Compound	System	Method	Work function [eV]
IrRh2	(001) film, about 11 Å thick, with Ni for the outermost Ir	HSE06	5.0